Calculated properties

When CoMnTl$_2$Br$_6$ (P$\bar{3}$m1) is calculated with PBE (remark: doubtful), the spin polarisation near the Fermi level is -61.67 %.